Computed values

Task: estimate the r2SCAN result for Cu2Au3Ge [P4/mmm].
Answer: nearest neighbours (Cu–Au) 2.68 Å and nearest neighbours (Ge–Ge) 2.90 Å

Task: estimate the r2SCAN+rVV10 result for KCdI2Br [#11].
Answer: formation energy -1.2 eV per atom